Computed values

1. Rh2Au3Zn4 intermetallic in P-3m1, #164, (10-10) facet, 11.1 Å film: r²SCAN work function Φ 4.69 eV
2. Pd3Au4Cu intermetallic in C2/m, #12: GGA-PBEsol (remark: without LO-TO splitting) ω_max(Γ) 199 cm^-1
3. PdCuAl2 intermetallic in P4/mmm, #123, neutral copper on the palladium site, 32-atom cell: WC electronic DOS in a window of about ±0.4 eV centered on the Fermi energy 0.212 states/eV per atom
4. RuRh2Co intermetallic in P4/mmm, #123, neutral vacant rhodium site, 32-atom cell, from the pure elements: r²SCAN energy of formation 2.33 eV
5. La7Bi3N2 (lanthanum bismuth nitride) in I4/mmm, #139: r²SCAN lattice constant a 5.066 Å, c lattice constant 27.07 Å
6. tantalum phosphide in I4_1md, #109, neutral carbon interstitial, 36-atom cell, Ta-rich: HSE (remark: doubtful: it includes the strain energy of another functional's geometry) energy of formation 3.65 eV
7. Ga2S2Te, 2D form: HSE12s (remark: doubtful) work function Φ 5.48 eV
8. Mg3In2SnO8 (magnesium indium tin oxide) in Cm, #8, neutral vacant oxygen site (site 2 of 8), 28-atom cell, from the pure elements: LDA (remark: doubtful: it includes the strain energy of another functional's geometry) energy of formation 4.67 eV
9. La3ScAl4O12 (lanthanum scandium aluminum oxide) in Im-3m, #229: r²SCAN conduction-band effective mass 0.96 m₀
10. Ta4Rh5 intermetallic, film, in (100) orientation,, about 8 Å thick ({110} on the underlying cubic axes), with Co for the outermost Rh: HSE degree of spin polarisation around EF 8.64 %
11. NbW4S5Se5, 2D form: GGA-PBEsol (remark: doubtful) work function Φ 5.54 eV
12. GdAl2Si2 in P-3m1, (11-20) surface, 6.3 Å film: r²SCAN (remark: doubtful: it includes the strain energy of another functional's geometry) specific surface energy 1.13 J/m²